Simulation summary

| Compound | Space group | Case | Theory | Remark | Result |
|---|---|---|---|---|---|
| LuAl3O6 | Cm | neutral vacancy on the Al sublattice (V_Al) (site 2 of 3), 30-atom host supercell, chemical potentials taken from the elemental phases | DFT (PBE) | - | formation energy E_f 11.74 eV |
| GeSSe | P-3m1 | neutral vacancy on the Se sublattice (V_Se), 54-atom host supercell, chemical potentials taken from the elemental phases | PBE+D3(BJ) | - | formation energy E_f 0.50 eV |
| NaBiF2Cl2 | P4mm | Se-for-Cl substitution (Se_Cl) (next to 4 Bi, 4 Cl, 4 F and 1 Na), sublattice concentration 1/8 | HSE06@PBE | - | theoretical largest eigenvalue gap in the neighborhood of the Fermi level 1.756 eV; theoretical gap between the highest occupied and lowest unoccupied levels 1.403 eV; net magnetic moment of the simulation cell (spin only) 1 μ_B; maximum local spin moment 0.319 μ_B |
| (100)-oriented MgSiO3 surface | C2/m | 6.3 Å thick film | PBE+D4 | doubtful: it includes the strain energy of another functional's geometry | surface energy γ 0.33 J/m^2 |